formula	space group	case	observed	theory	result
In2Si2O7	C2/m, monoclinic	-1.6% uniaxial deformation along [010]	-	r2SCANh	calculated E_g^dir 4.624 eV
Al3B2As5	Imm2, orthorhombic	+3% biaxial strain parallel to (100)	-	hybrid DFT (HSE06)	calculated E_g^dir 1.398 eV; ΔE vs. the undeformed cell 23.54 meV atom⁻¹; average in-plane stress (σ_xx + σ_yy)/2 (tensile > 0) 6.375 GPa
KHBr2	R-3m	-3.6% uniaxial strain along [1-100], other dimensions held	-	DFT (PBEsol)	calculated E_g^dir 4.661 eV
Mg3Zn3Se4Te2	P3m1, trigonal	-	-	hybrid DFT (HSE06)	calculated E_g^dir 1.923 eV
Zn4STe3	Amm2	-	-	hybrid DFT (HSE06)	calculated E_g^dir 1.478 eV
CsHS	P2_1/m, monoclinic	at the lattice parameters of RbHS	-	hybrid DFT (HSE06)	calculated E_g^dir 4.395 eV
orthorhombic WO3	Pbcn, orthorhombic	pressurized to 9 GPa	WO3 (P21/c) at ambient pressure: smallest direct gap = 3.5 eV (direct optical gap, photoelectrochemical)	DFT (r2SCAN)	calculated E_g^dir 2.058 eV
Hg2Zn3STe4	R3m, rhombohedral	at the lattice parameters of Cd2Zn3STe4	-	hybrid DFT (HSE06)	calculated E_g^dir 0.469 eV
LiHfPdAl	F-43m	-	-	DFT (PBEsol)	calculated E_g^dir 1.353 eV
Mg2SnZn2Te5	Imm2, orthorhombic	at the lattice parameters of Cd2SnZn2Te5	-	DSH	calculated E_g^dir 2.218 eV
SrAl2Si2O8	P-3, trigonal	at the lattice parameters of BaAl2Si2O8	-	r2SCAN0	calculated E_g^dir 7.628 eV
BaCa2Br6	P-31m, trigonal	-1.2% uniaxial deformation along [0001]	-	TPSS	calculated E_g^dir 5.085 eV
Rb2Ca2AsSb	P4mm	-	-	hybrid DFT (HSE06)	calculated E_g^dir 2.066 eV
CdAlAsSe	R3m	-	-	MVS	calculated E_g^dir 2.476 eV
KLaS2	R-3m	+3% uniaxial strain along [1-100], other dimensions held	-	DD-RSH-CAM+SOC	calculated E_g^dir 4.562 eV
BiSb3P4Se4	P1, triclinic	at the lattice parameters of BiSb3P4S4	-	M06-SX	calculated E_g^dir 1.537 eV